Compound & Space group & Theory & Result \\
\hline
Ba2K2O3 & C2/m, no. 12 & r²SCAN+rVV10 & potassium electric field gradient (Vzz) -3.86 ×10²¹ V/m²; asymmetry parameter of the electric field gradient at K 0.02; abs(CQ) for K 5.62 MHz; highest pure quadrupole resonance frequency of potassium 2.81 MHz; barium electric field gradient (Vzz) 23.9 ×10²¹ V/m²; asymmetry parameter of the electric field gradient at Ba 0.14 \\
ScTi2Al2 & P4/mbm & DFT (r2SCAN) & scandium electric field gradient (Vzz) 2.32 ×10²¹ V/m²; asymmetry parameter of the electric field gradient at Sc 0.00; abs(CQ) for Sc 12.4 MHz; highest pure quadrupole resonance frequency of scandium 2.65 MHz; titanium electric field gradient (Vzz) -5.10 ×10²¹ V/m²; asymmetry parameter of the electric field gradient at Ti 0.25 \\
Co2FeTi & P4/mmm, no. 123 & DFT (r2SCAN) & titanium electric field gradient (Vzz) 0.17 ×10²¹ V/m²; asymmetry parameter of the electric field gradient at Ti 0.00; abs(CQ) for Ti 1.04 MHz; highest pure quadrupole resonance frequency of titanium 0.222 MHz; iron electric field gradient (Vzz) -0.24 ×10²¹ V/m²; asymmetry parameter of the electric field gradient at Fe 0.00 \\
C14H14Br2N6O & P-1, no. 2 & r²SCAN+rVV10 & oxygen electric field gradient (Vzz) -12.3 ×10²¹ V/m²; asymmetry parameter of the electric field gradient at O 0.84; abs(CQ) for O 7.63 MHz; highest pure quadrupole resonance frequency of oxygen 2.07 MHz \\
MnCd2Te3 & P3m1, no. 156 & r²SCAN+rVV10 & manganese electric field gradient (Vzz) -0.136 ×10²¹ V/m²; asymmetry parameter of the electric field gradient at Mn 0.31; abs(CQ) for Mn 1.09 MHz; highest pure quadrupole resonance frequency of manganese 0.320 MHz \\
Ti2Ni2Rh & P4/mbm & DFT (r2SCAN) & titanium electric field gradient (Vzz) 0.38 ×10²¹ V/m²; asymmetry parameter of the electric field gradient at Ti 0.74; abs(CQ) for Ti 2.27 MHz; highest pure quadrupole resonance frequency of titanium 0.458 MHz; nickel electric field gradient (Vzz) 7.21 ×10²¹ V/m²; asymmetry parameter of the electric field gradient at Ni 0.43 \\
PdRhSb4 & P2_1/c, no. 14 & DFT (r2SCAN) & rhodium electric field gradient (Vzz) -3.45 ×10²¹ V/m²; asymmetry parameter of the electric field gradient at Rh 0.43; palladium electric field gradient (Vzz) -0.95 ×10²¹ V/m²; asymmetry parameter of the electric field gradient at Pd 0.22; abs(CQ) for Pd 15.1 MHz; highest pure quadrupole resonance frequency of palladium 4.48 MHz \\
La2NTe & Cccm, no. 66 & r²SCAN+rVV10 & lanthanum electric field gradient (Vzz) 15.3 ×10²¹ V/m²; asymmetry parameter of the electric field gradient at La 0.41; abs(CQ) for La 76.2 MHz; highest pure quadrupole resonance frequency of lanthanum 16.0 MHz; nitrogen electric field gradient (Vzz) -1.06 ×10²¹ V/m²; asymmetry parameter of the electric field gradient at N 0.54 \\
Na2H4TeO6 (sodium tellurate dihydrate) & C2/c, no. 15 & r²SCAN+rVV10 & tellurium electric field gradient (Vzz) 10.8 ×10²¹ V/m²; asymmetry parameter of the electric field gradient at Te 0.68 \\
Al3Ni2Eu2 & C2/m, no. 12 & DFT (r2SCAN) & europium electric field gradient (Vzz) -19.1 ×10²¹ V/m²; asymmetry parameter of the electric field gradient at Eu 0.72; abs(CQ) for Eu 417 MHz; highest pure quadrupole resonance frequency of europium 116 MHz; nickel electric field gradient (Vzz) 3.17 ×10²¹ V/m²; asymmetry parameter of the electric field gradient at Ni 0.60 \\
VRb2Cl4 & I4/mmm, no. 139 & r²SCAN+U+rVV10 & rubidium electric field gradient (Vzz) -0.78 ×10²¹ V/m²; asymmetry parameter of the electric field gradient at Rb 0.00; abs(CQ) for Rb 2.52 MHz; highest pure quadrupole resonance frequency of rubidium 1.26 MHz; vanadium electric field gradient (Vzz) -1.25 ×10²¹ V/m²; asymmetry parameter of the electric field gradient at V 0.00 \\
Tl2NiAsF6 & P-1 & r²SCAN+U & thallium electric field gradient (Vzz) -3.26 ×10²¹ V/m²; asymmetry parameter of the electric field gradient at Tl 0.81; nickel electric field gradient (Vzz) -4.97 ×10²¹ V/m²; asymmetry parameter of the electric field gradient at Ni 0.11; abs(CQ) for Ni 19.5 MHz; highest pure quadrupole resonance frequency of nickel 9.75 MHz \\
K2ClF6 & C2/m, no. 12 & DFT (r2SCAN) & potassium electric field gradient (Vzz) 1.31 ×10²¹ V/m²; asymmetry parameter of the electric field gradient at K 0.34; abs(CQ) for K 1.91 MHz; highest pure quadrupole resonance frequency of potassium 0.972 MHz; chlorine electric field gradient (Vzz) -52.7 ×10²¹ V/m²; asymmetry parameter of the electric field gradient at Cl 0.01 \\
NiYP2 & P4/nmm, no. 129 & DFT (r2SCAN) & yttrium electric field gradient (Vzz) -1.96 ×10²¹ V/m²; asymmetry parameter of the electric field gradient at Y 0.00; nickel electric field gradient (Vzz) 2.78 ×10²¹ V/m²; asymmetry parameter of the electric field gradient at Ni 0.00; abs(CQ) for Ni 10.9 MHz; highest pure quadrupole resonance frequency of nickel 5.44 MHz \\
RbCuPdS5 & P21/m & DFT (r2SCAN) & rubidium electric field gradient (Vzz) 1.94 ×10²¹ V/m²; asymmetry parameter of the electric field gradient at Rb 0.10; abs(CQ) for Rb 6.25 MHz; highest pure quadrupole resonance frequency of rubidium 3.13 MHz; copper electric field gradient (Vzz) 2.41 ×10²¹ V/m²; asymmetry parameter of the electric field gradient at Cu 0.08 \\
HfCe3K3Se8 & R-3m, no. 166 & r²SCAN+rVV10 & potassium electric field gradient (Vzz) -1.38 ×10²¹ V/m²; asymmetry parameter of the electric field gradient at K 0.10; abs(CQ) for K 2.01 MHz; highest pure quadrupole resonance frequency of potassium 1.01 MHz; hafnium electric field gradient (Vzz) 0.62 ×10²¹ V/m²; asymmetry parameter of the electric field gradient at Hf 0.00 \\